r2SCAN+rVV10 predicts that the (10-11) facet of Li2TeCl6 (P-31m, #162) has a surface energy γ of 0.21 J/m^2.
HSE06 gives Tb3BiO7 (Cmcm, #63) a ρ_calc of 8.66 g/cm^3 and a decomposition energy ΔEd (compound minus competing phases) of 10 meV atom⁻¹.